r2SCAN gives N at a vacancy trap on the Ti sublattice of titanium aluminum carbide (Ti2AlC) (space group P6_3/mmc, #194) (2 Al and 2 Ti around N, after a single Al atom has migrated from its regular site to one normally occupied by Ti) a QTAIM atomic charge q(N) of -2.04 e and a QTAIM atomic basin volume of N of 17.9 Å^3.
r2SCAN+rVV10//rev-vdW-DF2 gives the reaction Al(CH3)2Cl* → Al(CH3)2* + Cl* on Al/Sc-terminated Al3Sc(111) precovered with 5.2 I per nm² (1.16 nm² cell) (remark: the same calculation in rev-vdW-DF2 missed its lab check on clean surfaces' barriers; the saddle has no imaginary mode on a rigid slab; any barrier to entering the layer is left out) a transition-state energy referenced to the vapor-phase reactant of -0.51 eV.
r2SCAN + harmonic transition-state theory gives S hopping between interstitial positions in tantalum nitride (TaN) (space group P-6m2, #187) (S on the N site with that N atom displaced, slowest direction, along [001]) (remark: not checked against measurements; the small cell strains the interstitial, raising its energy; the small cell strains the saddle, raising its energy; a lower path may have been missed; most of the impurity would be trapped at vacancies, so a measured diffusivity would be lower) a log₁₀ D (D in m²/s) at 100 °C of -90.2, a log₁₀ D (D in m²/s) at 400 °C of -53.1, a log₁₀ D (D in m²/s) at 800 °C of -35.9, an activation energy for diffusion from the Arrhenius slope at 400 °C of 6.16 eV and a log10 D0 (D0 in m²/s, T = 400 °C) of -7.0.
r2SCAN on r2SCAN+rVV10 geometries predicts that a C atom (bonded to 3 H and N; the higher in binding energy of 2 such) of intact adsorbed 1,3-dimethylimidazol-2-ylidene on hydroxylated (-111) surface of monoclinic ZrO2 with 4.5 bridging OH groups per nm² (adsorbed at a surface density of 0.75 × 10¹⁴ per cm²) (remark: a bond of the surface opens) has a ground-state QTAIM charge of C of 0.37 e, an atoms-in-molecules (AIM) charge on C with the core vacancy present and its charge counted of -0.74 e and an extra electrons in the adsorbate's Bader volumes with the core hole relative to the ground state (overestimate of charge transfer) of 0.11.
HISS predicts that N on Si's site near the interface of pseudomorphic Si0.75Ge0.25 on Si(001) (Si side of interface 1, 7.2 Å in, site bound to 4 Si) (remark: one site in one model; the same calculation in HSE06 missed its lab check) has a (+1/0) charge transition level above the VBM of Si0.75Ge0.25 of 0.22 eV and a (0/-1) charge transition level above the VBM of Si0.75Ge0.25 of 0.92 eV.
r2SCAN gives the W-decorated Σ9 (221)[1-10] symmetric tilt grain boundary in fcc Rh (on Rh sites, solute coverage 4.62 atoms/nm²) a shortest W-Rh contact of 2.64 Å, a shortest W-W contact of 2.69 Å, a net atomic charge of the W solute from Bader analysis of 1.01 e and a Δδn (normal expansion, relative to clean GB) of 0.05 Å.
HSE06 on r2SCAN+rVV10 geometries predicts that perovskite-type BaTiO3 in which scandium replaces 1 of the titanium atoms and fluorine replaces 1 of the oxygen atoms in 8 formula units (lowest in energy of the arrangements tried, relaxed to σij = 0, Cm space group) (remark: not checked against measurements) has a calculated band gap of 3.71 eV.
r2SCAN gives the recoil ejection of F from the surface of initially bare MgO(100), with O replaced by 2 F at 0.7 per nm² (momentum imparted along the outward normal to the topmost atom, F, held to the surface by 2 F-Mg bonds, 1.41 nm² surface cell at 0 K) a ⟨d(F-Mg)⟩ to the surface before the kick of 2.04 Å, a Bader partial charge on the recoil fluorine atom before it is kicked of -0.89 e and a pre-recoil average Bader net charge of the magnesium atoms bonded to it of 1.70 e.
ωB97M-V/C-PCM//B3LYP-D4 gives the aqueous cleavage of the Si-O bond of SiF-O at a corner of the prism Si6O9, on the edge between its two triangles, whose other corners bear H (a cluster model of SiO2) by HF (3 further explicit waters, etchant at 1 mol/L, an alternative to the lowest path found, associative path) (remark: this method missed its lab check) an activation free energy at 25 °C (largest rise from the reactants or any earlier minimum) of 57.9 kJ/mol.
rev-vdW-DF2//r2SCAN+rVV10 gives the etch step *Pd + *Cl → PdCl(g) (the Pd is an adatom, and takes Cl from the terrace) on Pd(111) whose terrace holds 1.0 Cl atoms per nm² (A = 1.05 nm² per surface cell) (remark: not checked against measurements; its electronic state is in doubt; the open-shell product is less sure; the saddle may be that of another motion) an effective barrier including desorption, defined as the largest rise from any state to a later state of 3.07 eV.
BEEF-vdW on rev-vdW-DF2 geometries gives an ordered monolayer of the alcohol C12H26O (R-OH → RO* + ½ H2, R = dodecyl) on bare TiN(100) (4.48 molecules per nm², 2 per cell) (remark: this kind of calculation missed its lab check; such changes were mostly too negative) a ΔWF upon coating of 0.23 eV.
PBEsol gives Al on Nb's site at the 1/2⟨111⟩ edge dislocation in Nb (space group Im-3m) (Burgers vector 1/2⟨111⟩, line along ⟨112⟩, glide plane (110), one defect per 8.0 Å of line) an Al nearest-neighbour distance at the dislocation core of 2.60 Å, a Löwdin charge on Al at the dislocation core of -0.56 e, a separation between the most favourable binding site and the centre of the dislocation core of 0.8 Å and a percentage excess in Voronoi volume at its preferred site in the pristine core of -3.1 %.
r2SCAN gives an O atom (bonded to 2 In and 1 Ga; 3.81 Å from the defect) at interstitial H (charge -1; as a hydroxyl; nearest metals In at 2.5 Å, Ga at 2.7 Å, In at 2.8 Å, In at 2.8 Å and Ga at 2.9 Å) in amorphous In-Ga oxide (In:Ga = 2:1) (remark: not checked against measurements; a learned potential made the glass; it may ionize in a larger cell; metals trap two of the electrons, and in HSE06 such forms are almost never as stable as charge +1; includes a lasting rearrangement of the glass; without the cell's charged background, about 0.2 eV higher per unit of positive charge; with the core hole its sign may differ) an initial-state contribution to the O 1s binding energy shift from the average over O atoms in the defect-free film of -0.15 eV and an O 1s binding energy shift without final-state effects, relative to the same atom in the absence of the defect of 0.20 eV.
LAK on r2SCAN geometries gives an O atom (bonded to 2 Ga and 1 Zn; 2.69 Å from the defect) at an O vacancy holding one H (charge +1; as H on metal; the missing O was bonded to 3 Ga; nearest metals Ga at 1.9 Å, Ga at 2.4 Å, Ga at 2.8 Å, Zn at 2.9 Å and Zn at 3.4 Å) in amorphous Ga-Zn oxide (Ga:Zn = 1:1) (remark: such values missed their lab check; a learned potential made the glass) an electric quadrupole coupling constant C_Q of the O-17 nucleus of 6.15 MHz.
rev-vdW-DF2 gives an ordered monolayer of the thiol C6H5F9S (R-SH → RS* + H*, R = 1H,1H,2H,2H-perfluorohexyl, H* on a surface anion) on bare wurtzite ZnO(10-10) (surface density 1.99 molecules per nm², 1 in each cell) (remark: this kind of calculation missed its lab check; such changes were mostly too negative) a work function change upon coating (vacuum level shift, no band bending) of -0.12 eV.
PBEsol gives the band of the symmetric C-H stretch of CH2 bonded to C and N (the higher in wavenumber of 2 such; one mode per cell) at the reacting site before the step (O)2Hf(NEtMe)2* + H2O → (O)2Hf(NEtMe)(OH)* + HNEtMe (earlier: Hf(NEtMe)4 binds at O-H and loses NEtMe as HNEtMe, then the grafted group loses NEtMe as HNEtMe to another O-H) on amorphous SiO2 with 4.1 OH/nm² (A_cell = 1.5 nm²) (remark: one small patch, and a learned potential made the glass) a mean length of the bonds involved in the stretch of 1.110 Å.
r2SCAN gives a Zn atom (bonded to 4 O at 1.93 to 2.01 Å) in non-crystalline Ga-Zn oxide of metal composition Ga:Zn = 1:5 (pristine, quenched model 3) (remark: such values missed their lab check; a learned potential made the glass) a ⁶⁷Zn quadrupolar coupling constant C_Q of 15.5 MHz and an EFG asymmetry parameter η of 0.38.
r2SCAN on r2SCAN+rVV10 geometries gives a surface O atom (bonded to H and Hf, and to Si of the adsorbate; donating an H bond to Cl; 0.1 Å below the adsorbate-free surface's top heavy atom; one of 2 alike) beside intact adsorbed Si2Cl6 on amorphous HfO2 with 6.7 OH groups/nm² (adsorbed at a surface density of 0.84 × 10¹⁴ per cm²) (remark: one small patch, and a learned potential made the glass; at best metastable, as a reacted form is lower) a ground-state QTAIM charge of O of -1.43 e, an atoms-in-molecules (AIM) charge on O with the core vacancy present and its charge counted of -0.89 e and an initial-state O 1s CLS range over like atoms (max − min) of 0.27 eV.
HSE06 on r2SCAN geometries gives InGaZnO4 (R3m) with La on 11.1% of the Zn sites (1.4×10²¹ cm⁻³) (crystal with Ga and Zn in separate layers, periodic array of neutral dopants, at the undoped r2SCAN lattice, no spin-orbit coupling) (remark: this method missed its lab check) a calculated doping-induced band gap change between the host-like band edges of 0.062 eV.
rev-vdW-DF2 gives solid Fe(C6H12NS2)3 (C6H12NS2 has SMILES CCN(C(=S)[S-])C(C)C) (molecular crystal, SG P21/c, 4 f.u./primitive cell) (remark: this method missed its lab check on differences between like compounds; this functional's sublimation energies depend on the pseudopotentials) a magnitude of the static lattice energy (vibrations neglected) of 213.3 kJ/mol, a subl. enthalpy (298 K, ΔE_static − 2RT approximation) of 208.4 kJ/mol, a cohesive energy of the crystal relative to unrelaxed molecules of 222.5 kJ/mol and a molecular relaxation energy (gas-phase minimum minus isolated molecule at its crystal geometry) of -9.2 kJ/mol.
r2SCAN-D4//ωB97X-D3(BJ) predicts that the gas-phase ligand exchange Ru(acac)2(CO)2 + SiH(CH3)3 → RuH(acac)(CO)2 + Si(CH3)3(OC(CH3)(CHC(CH3)(O))) (acac: acetylacetonate) (remark: not checked against measurements) has a ΔHr(T = 298 K) of 20.4 kJ/mol.
r2SCAN ΔSCF on r2SCAN+rVV10 geometries gives a C atom (in a molecule with no bond to the surface; bonded to 2 H and 2 C; one of 2 alike) of intact adsorbed (benzene)(1,3-cyclohexadiene)ruthenium on amorphous Al2O3 with 7.2 OH groups/nm² (adsorbed at a surface density of 0.90 × 10¹⁴ per cm²) (remark: its lab check passed, but had no case like this; one small patch, and a learned potential made the glass; the surface is metastable, as it has a lower form) a C 1s binding energy (referenced to the vacuum level of the adsorbate-free surface, calibrated to one measured line) of 289.29 eV.
LAK on r2SCAN geometries predicts that an H atom (of a hydroxyl; nearest O at 1.002 and 1.60 Å; its O has Ga at 1.85 Å (which has 4 O), Zn at 2.00 Å (4 O), Zn at 2.32 Å (5 O)) at interstitial H (charge +1; as a hydroxyl; nearest metals Zn at 2.2 Å, Ga at 2.5 Å, Zn at 2.5 Å, Zn at 2.9 Å and Ga at 3.0 Å) in non-crystalline Ga-Zn oxide of metal composition Ga:Zn = 1:2 (remark: such values missed their lab check, which had only other elements; a learned potential made the glass) has a ²H quadrupolar coupling constant (C_Q) of 0.184 MHz and an EFG asymmetry parameter η of 0.08.
HSE06 ΔSCF on r2SCAN geometries gives Ti on Mo's site next to a vacancy of S in 2H-MoS2 (space group P63/mmc) (2H polytype, at the measured lattice, charge -2, atom: Ti with 5 S at 2.37 to 2.39 Å, part of the defect) (remark: such values missed their lab check, which had only other elements) a Ti 2p XPS chemical shift vs. Ti on the Mo site (q = -2) of 0.06 eV.